According to r2SCAN+rVV10, I-42d ZnSnAs2(100) on top of F-43m BeTe(100), fit 2 (remark: not checked against measurements) has a valence band step from the substrate to the film of 0.63 eV and a conduction band step from the substrate to the film of -1.12 eV.
According to HSE06+SOC, a GaN/Ga0.875Al0.125N heterostructure (substrate: Al0.3125Ga0.6875N(0001)) (remark: this method failed a lab check: barrier for holes) has a valence band step from the second layer to the first layer of 0.108 eV.
At the r2SCAN+rVV10 level, Pm-3m ScPd3(100) on top of P-4m2 AlInAs2(100) [zincblende (110)] (remark: this method failed a lab check: work of separation) shows a work of separation (WoS) of 2.44 J/m².
At the r2SCAN+rVV10 level, I-4 ZnGa2Te4(100) on I-42d AgGaS2(101) shows a work of separation (WoS) of 0.34 J/m², a minimum interfacial distance of 2.79 Å and an interfacial dipole shift of -0.68 eV.